Calculated properties

KAcCuO$_3$ (space group C2/m, monoclinic) by r2SCAN+U => modulus of the Cu atomic spin moment with SO coupling 0.53 Bohr magnetons
NpBe13 (space group Fm-3c) by DFT (r2SCAN) => modulus of the Np atomic spin moment with SO coupling 3.35 Bohr magnetons
Ca2Sc3Bi4 (space group P21/c) by r2SCAN+rVV10 => modulus of the Sc atomic spin moment with SO coupling 0.23 Bohr magnetons, total spin moment (SOC included) 1.06 μB per formula unit
NaYbP$_2$S$_6$ (space group P$\bar{1}$, triclinic) by r2SCAN+rVV10 => modulus of the Yb atomic spin moment with SO coupling 0.15 Bohr magnetons, total spin moment (SOC included) 0.11 μB per formula unit
CsPuSnCl$_6$ (space group P312, trigonal) by r2SCAN+U => modulus of the Pu atomic spin moment with SO coupling 4.56 Bohr magnetons, total spin moment (SOC included) 4.85 μB per formula unit
NiPt$_3$Te$_8$ (space group C2/m, monoclinic) by r2SCAN+rVV10 => modulus of the Ni atomic spin moment with SO coupling 0.52 Bohr magnetons, total spin moment (SOC included) 0.78 μB per formula unit
Pu2RhCu3 (space group R-3m) by DFT (r2SCAN) => modulus of the Pu atomic spin moment with SO coupling 4.68 Bohr magnetons
La$_8$IrGe$_2$ (space group C2/m, monoclinic) by DFT (r2SCAN) => modulus of the La atomic spin moment with SO coupling 0.14 Bohr magnetons
Eu2YbN2 (space group P-3m1, no. 164) by r2SCAN+rVV10 => modulus of the Eu atomic spin moment with SO coupling 6.50 Bohr magnetons, modulus of the Yb atomic spin moment with SO coupling 0.47 Bohr magnetons, total spin moment (SOC included) 13.90 μB per formula unit
Ni$_2$PtIn (space group P4/mmm, tetragonal) by DFT (r2SCAN) => modulus of the Ni atomic spin moment with SO coupling 0.50 Bohr magnetons, total spin moment (SOC included) 0.94 μB per formula unit
CuNiSnO$_4$ (space group Imma, orthorhombic) by r2SCAN+U => modulus of the Cu atomic spin moment with SO coupling 0.62 Bohr magnetons, modulus of the Ni atomic spin moment with SO coupling 1.64 Bohr magnetons, total spin moment (SOC included) 1.00 μB per formula unit
EuHgBr$_2$ (space group R$\bar{3}$m, rhombohedral) by r2SCAN+rVV10 => modulus of the Eu atomic spin moment with SO coupling 6.86 Bohr magnetons, total spin moment (SOC included) 6.98 μB per formula unit
Ni$_{13}$Al$_4$Sb$_2$Si$_2$O$_{28}$ (space group C2/m, monoclinic) by r2SCAN+U => modulus of the Ni atomic spin moment with SO coupling 1.69 Bohr magnetons, total spin moment (SOC included) 13.99 μB per formula unit
CuCm$_2$(SO$_4$)$_2$(TeO$_3$)$_2$ (space group P$\bar{1}$, triclinic) by DFT (r2SCAN) => modulus of the Cu atomic spin moment with SO coupling 0.69 Bohr magnetons, magnitude of the Cm spin magnetic moment with spin-orbit coupling 6.28 Bohr magnetons
ZrTiPt (space group Imma, orthorhombic) by DFT (r2SCAN) => modulus of the Zr atomic spin moment with SO coupling 0.18 Bohr magnetons, modulus of the Ti atomic spin moment with SO coupling 0.17 Bohr magnetons
EuSnF7 (space group P21) by DFT (r2SCAN) => modulus of the Eu atomic spin moment with SO coupling 5.83 Bohr magnetons, total spin moment (SOC included) 5.97 μB per formula unit
Cr$_3$Pt$_{12}$Al (space group P4/mmm, tetragonal) by DFT (r2SCAN) => modulus of the Cr atomic spin moment with SO coupling 3.10 Bohr magnetons, total spin moment (SOC included) 9.06 μB per formula unit
Sc$_3$HfIn$_4$ (space group Pmma, orthorhombic) by DFT (r2SCAN) => modulus of the Sc atomic spin moment with SO coupling 0.44 Bohr magnetons, modulus of the Hf atomic spin moment with SO coupling 0.54 Bohr magnetons, total spin moment (SOC included) 2.49 μB per formula unit
VCo$_2$Pt$_6$ (space group Fmmm, orthorhombic) by DFT (r2SCAN) => modulus of the V atomic spin moment with SO coupling 0.99 Bohr magnetons, modulus of the Co atomic spin moment with SO coupling 2.09 Bohr magnetons, modulus of the Pt atomic spin moment with SO coupling 0.18 Bohr magnetons, total spin moment (SOC included) 3.88 μB per formula unit
Tl$_2$Cr$_2$TeSe$_6$ (space group C2/m, monoclinic) by r2SCAN+rVV10 => modulus of the Cr atomic spin moment with SO coupling 2.94 Bohr magnetons, total spin moment (SOC included) 5.99 μB per formula unit
Pb$_2$NpTeO$_8$ (space group P2$_1$/c, monoclinic) by DFT (r2SCAN) => modulus of the Np atomic spin moment with SO coupling 0.78 Bohr magnetons, total spin moment (SOC included) 0.93 μB per formula unit
Mn$_2$Ni$_9$Sn (space group P4/mmm, tetragonal) by DFT (r2SCAN) => modulus of the Mn atomic spin moment with SO coupling 3.55 Bohr magnetons, total spin moment (SOC included) 11.86 μB per formula unit
Mn5AuCl12 (space group C2/m) by r2SCAN+U+rVV10 => modulus of the Mn atomic spin moment with SO coupling 4.48 Bohr magnetons, modulus of the Au atomic spin moment with SO coupling 0.43 Bohr magnetons
Li$_3$CmSe$_3$ (space group R$\bar{3}$, rhombohedral) by DFT (r2SCAN) => magnitude of the Cm spin magnetic moment with spin-orbit coupling 6.58 Bohr magnetons